First-principles data

Compound  System  Theory  Remark  Result
amorphous WO3 with 4.1 OH per nm² (a model of tungsten's native oxide), carrying the product of Mo(PhEt)2 → Mo(PhEt)* + PhEt  reaction Mo(PhEt)* + H2 → MoH(PhEt)* + H* (with that H on an atom that held the fragment), 1.46 nm² cell, gas at 10 Pa  transition-state theory on rev-vdW-DF2//r2SCAN+rVV10  not checked against measurements; a higher saddle may lie on the way; a lower path may exist; a spin crossing wasn't calculated; one patch of a glass that a learned potential made; the path runs on past a lower product; the precursor's own reaction is doubtful; the product can fall back, so it assumes a further step that takes 1 s; with estimated vibrations  log10 of the site-normalized net reaction rate in s⁻¹ at 150 °C, with competing channels neglected -11.2; log10 of the site-normalized net reaction rate in s⁻¹ at 250 °C, with competing channels neglected -10.9; log10 of the site-normalized net reaction rate in s⁻¹ at 350 °C, with competing channels neglected -10.7; log10 of the site-normalized net reaction rate in s⁻¹ at 450 °C, with competing channels neglected -10.6
amorphous Si3N4 with 4.3 NH2 and 4.3 NH per 100 Å² of surface  H2O adsorbed on a full inhibitor layer of 1,2,4-triazole (bound by triazole + NH2* → C2H2N3* + NH3; 3.4 per nm²), 1.16 nm² cell  HSE06-D3(BJ)//r2SCAN+rVV10  r2SCAN+rVV10 missed its lab check on layers' densities and losses; one patch of a glass that a learned potential made; the slab has a lower form  molecular ΔE_ads (negative for binding) -0.68 eV
TiN(100) (clean surface)  reaction [C7H8N]* + Ru(tmm)(CO)3 → [C7H8N]Ru(tmm)(CO)2* + CO (Ru(tmm)(CO)3 = tricarbonyl(trimethylenemethane)ruthenium) at a full inhibitor layer of p-toluidine (bound by toluidine → C7H8N* + ½ H2; 5.6 per nm²), less one molecule per cell,, 1.78 nm² cell  optB88-vdW//r2SCAN+rVV10  not checked against measurements; from a constrained structure, not a true saddle  ΔE‡ relative to the separated reactants 8.70 eV
bare Ru(0001)  bis(hexafluoroacetylacetonato)copper adsorbed on a full inhibitor layer of aniline (bound by aniline → C6H6N* + ½ H2; 1.9 per nm²), 1.57 nm² cell, gas at 10 Pa  transition-state theory on rev-vdW-DF2//r2SCAN+rVV10  not checked against measurements; with estimated vibrations  log₁₀ of the equilibrium fractional surface coverage of the undissociated molecule at 250 °C, reactions excluded 0.0
clean W(110)  reaction C9H13O3Si* + H2O → SiPh(OMe)3 + OH* at a full inhibitor layer of trimethoxy(phenyl)silane (bound by SiPh(OMe)3 → SiC9H13O3* + ½ H2; 1.3 per nm²), 1.48 nm² cell  r2SCAN+rVV10  this method missed its lab check on layers' densities and losses; some of the layer's molecules broke further as it was packed  E(adsorbed products) − E(separated reactants) -1.57 eV; overall energy change of reaction from isolated reactants to isolated products 2.13 eV; E_des of the gaseous product 3.71 eV
2×1-reconstructed Si(100) with both atoms of each dimer terminated by one H apiece  MoOCl4 adsorbed, 1.18 nm² cell  transition-state theory on rev-vdW-DF2//r2SCAN+rVV10  not checked against measurements; an electron probably moves on adsorption  Arrhenius activation energy of molecular desorption at 250 °C 0.63 eV; log10 k_des (k_des in s⁻¹) for desorption of the intact molecule at 150 °C 9.1; log10 k_des (k_des in s⁻¹) for desorption of the intact molecule at 250 °C 10.5; log10 k_des (k_des in s⁻¹) for desorption of the intact molecule at 350 °C 11.5; log10 k_des (k_des in s⁻¹) for desorption of the intact molecule at 450 °C 12.2
clean Cu(111)  reaction C4H11O3Si* + H2 → Si(nBu)(OH)3 + H* at a full inhibitor layer of butyltrihydroxysilane (bound by Si(nBu)(OH)3 → SiC4H11O3* + ½ H2; 5.4 per nm²), 1.48 nm² cell  RPBE//r2SCAN+rVV10  r2SCAN+rVV10 missed its lab check on layers' densities and losses; the reference surface relaxed to a lower form  E(adsorbed products) − E(separated reactants) 0.57 eV; reaction energy from the separated reactants to the separated products, with the surface annealed -2.05 eV
uncovered WC(0001) terminated by W  reaction HfCp(NMe2)3 → Hf(C5H5)(NMe2)2* + NMe2* (HfCp(NMe2)3 = (cyclopentadienyl)tris(dimethylamido)hafnium), 0.88 nm² cell  optB88-vdW//r2SCAN+rVV10  r2SCAN+rVV10 missed its lab check on barriers; crowded by its periodic images  E_a from the adsorbed state 0.98 eV; ΔE‡ relative to the separated reactants -2.15 eV